Crystal  Case  Functional  Remark  Result
a-SiO<sub>2</sub> with 4.1 surface OH sites per nm²  band of the wag of CH2 bonded to C and N (mixed with the umbrella of CH3 bonded to C; 2 modes per cell) at the reacting site before the step (O)2Hf(NEtMe)2* + H2O → (O)2Hf(NEtMe)(OH)* + HNEtMe (earlier: Hf(NEtMe)4 binds at O-H and loses NEtMe as HNEtMe, then the grafted group loses NEtMe as HNEtMe to another O-H), A<sub>cell</sub> = 1.5 nm²  PBEsol  not checked against measurements; one small patch, and a learned potential made the glass; rough, from few k-points  infrared intensity (per cell, summed over both in-plane directions) 13 km/mol
monoclinic HfO<sub>2</sub>(001) after amination, bearing bridging NH<sub>2</sub> at 3.8 nm⁻² and bridging OH at 3.8 nm⁻²  band of the symmetric N-H stretch of weakly hydrogen-bonded NH2 bonded to two Hf (2 modes per cell) at the reacting site after the step N-H* + HfCl4 → N-HfCl3* + HCl, A<sub>cell</sub> = 1.1 nm²  PBEsol  not checked against measurements; the product may have lower forms; rough, from few k-points  infrared intensity (per cell, summed over both in-plane directions) 300 km/mol
H-covered Si(001)-2×1  band of the wag of SiH2 bonded to two Si (2 modes per cell) at the reacting site before the step H* + H* → H2(g) (with one atom from each of two neighbouring top atoms that aren't dimerised (SiH-H and SiH-H); each site atom also has an outer H), 2.4 nm² cell  r²SCAN+rVV10  not checked against measurements  infrared intensity (per cell, field normal to the surface) 0.0 km/mol
bare Mo(110)  band of the symmetric N-H stretch of NH2 bonded to Mo and N (one mode per cell) at the reacting site after the step N2H4 → NHNH2* + H* (N2H4 dissociates at a bond to H), 1.1 nm² cell  PBEsol  not checked against measurements; the product may have lower forms  infrared intensity (per cell, field normal to the surface) 1.6 km/mol
adsorbate-free Ir(111)  band of the rock of CH3 bonded to C (the 3rd highest in wavenumber of 3 such; 4 modes per cell) at the reacting site before the step ZnEt* → Zn* + Et* (earlier: ZnEt2 dissociates at its bond to Et), A<sub>cell</sub> = 1.0 nm²  r²SCAN+rVV10  not checked against measurements; noisy force constants  infrared intensity (per cell, field normal to the surface) 1.4 km/mol
4H-SiC(0001):OH (1 OH per top Si)  band of the rock of CH3 bonded to N (the higher in wavenumber of 2 such; 3 modes per cell) at the reacting site after the step O-H* + Hf(NMe2)4 → O-Hf(NMe2)3* + HNMe2, A<sub>cell</sub> = 1.0 nm²  r²SCAN+rVV10  not checked against measurements; an idealized termination; the product may have lower forms  infrared intensity (per cell, field normal to the surface) 23 km/mol
chlorinated α-Al2O3(0001), with 5.1 terminal Cl and 5.1 bridging OH per nm²  band of the antisymmetric Al-O stretch of OH bonded to three Al (7 modes per cell), A<sub>cell</sub> = 1.4 nm²  PBEsol  not checked against measurements  infrared intensity (per cell, field normal to the surface) 34 km/mol
Ge (001) (2×1 phase, H-capped elsewhere)  band of the symmetric Ge-B stretch of BH2 bonded to two Ge (one mode per cell) at the reacting site after the step B2H6(g) → BH3* + BH3(g) (at the two atoms of one dimer (bare Ge and bare Ge)), A<sub>cell</sub> = 2.6 nm²  PBEsol  not checked against measurements; the product may have lower forms  infrared intensity (per cell, field normal to the surface) 1.4 km/mol
adsorbate-free Ru(0001)  band of the antisymmetric C-H stretch of CH3 bonded to three Ru (2 modes per cell) at the reacting site after the step NMe2* → NMe* + CH3* (earlier: NMe2 is adsorbed alone), A<sub>cell</sub> = 1.0 nm²  PBEsol  not checked against measurements; the product may have lower forms  infrared intensity (per cell, field normal to the surface) 0.1 km/mol
(0001) surface of β-Si<sub>3</sub>N<sub>4</sub> bearing 6.0 NH<sub>2</sub> and 6.0 NH per square nanometer  band of the symmetric N-H stretch of hydrogen-bonded NH2 bonded to Hf and Si (one mode per cell) at the reacting site after the step N-H* + HfI4 → N-HfI3* + HI, A<sub>cell</sub> = 1.5 nm²  PBEsol  not checked against measurements; the product may have lower forms; rough, from few k-points  infrared intensity (per cell, summed over both in-plane directions) 250 km/mol
bare beta-Ga<sub>2</sub>O<sub>3</sub> (010)  band of the Si-O stretch of O bonded to two Ga and Si (one mode per cell) at the reacting site after the step SiMe3(NMe2) → SiMe3* + NMe2*, A<sub>cell</sub> = 1.4 nm²  r²SCAN+rVV10  not checked against measurements; the product may have lower forms  infrared intensity (per cell, field normal to the surface) 23 km/mol
a-InGaZnO<sub>4</sub> with 6.9 surface OH sites per nm²  band of the Ga-O stretch of O bonded to Ga and Si (mixed with the antisymmetric Si-Cl stretch of Cl bonded to Si; Si-Cl stretch of Cl bonded to Si; one mode per cell) at the reacting site after the step O-H* + Si2Cl6 → O-Si(SiCl3)Cl2* + HCl (SiCl3 = trichlorosilyl), A<sub>cell</sub> = 1.2 nm²  rev-vdW-DF2  not checked against measurements; one small patch, and a learned potential made the glass; the product may have lower forms  infrared intensity (per cell, field normal to the surface) 51 km/mol
NH<sub>2</sub>/H-terminated GaN(10-10) (one NH<sub>2</sub> on each surface Ga, one H on each surface N)  band of the scissor of NH2 bonded to Ga (one mode per cell) at the reacting site after the step N-H* + SiMe3(NMe2) → N-SiMe3* + HNMe2, A<sub>cell</sub> = 1.0 nm²  PBEsol  not checked against measurements; another conformer than in r2SCAN+rVV10; the product may have lower forms; rough, from few k-points  infrared intensity (per cell, summed over both in-plane directions) 0.2 km/mol
NH<sub>2</sub>/H-terminated AlN(10-10) (one NH<sub>2</sub> on each surface Al, one H on each surface N)  band of the scissor of NH2 bonded to Hf (mixed with the scissor of NH2 bonded to Al; 3 modes per cell) at the reacting site before the step N-H* + N-Hf(NH2)3* → (N)2Hf(NH2)2* + NH3 (earlier: HfCl4 binds at N-H and loses Cl as HCl, then NH3 replaces the grafted group's Cl with NH2, releasing HCl (three times)), A<sub>cell</sub> = 0.9 nm²  PBEsol  not checked against measurements; another conformer than in r2SCAN+rVV10; rough, from few k-points  infrared intensity (per cell, summed over both in-plane directions) 68 km/mol
OH/H-terminated GaAs(110) (one OH on each surface Ga, one H on each surface As)  band of the Ga-O stretch of O bonded to Ga and Si (mixed with the Si-O stretch of O bonded to Ga and Si; one mode per cell) at the reacting site after the step O-H* + SiMe3(NMe2) → O-SiMe3* + HNMe2, A<sub>cell</sub> = 1.4 nm²  rev-vdW-DF2  not checked against measurements; the product may have lower forms  infrared intensity (per cell, field normal to the surface) 0.2 km/mol
adsorbate-free Rh(111)  band of the C-H stretch of CH3 bonded to two Rh (the higher in wavenumber of 2 such; one mode per cell) at the reacting site after the step AlMe3 → AlMe2* + Me*, A<sub>cell</sub> = 1.0 nm²  r²SCAN+rVV10  not checked against measurements; the product may have lower forms  infrared intensity (per cell, field normal to the surface) 3.7 km/mol